First-principles data

VNb5N6 (P-6m2), +2% biaxial strain in the (11-20) plane, other dimensions held
functional: WC
density of states within about 0.4 eV of the Fermi level: 0.287 states/eV per atom

Cr2CN (P4/mmm, tetragonal)
functional: LDA
density of states within about 0.4 eV of the Fermi level: 0.864 states/eV per atom
largest spin moment on one atom: 1.707 μB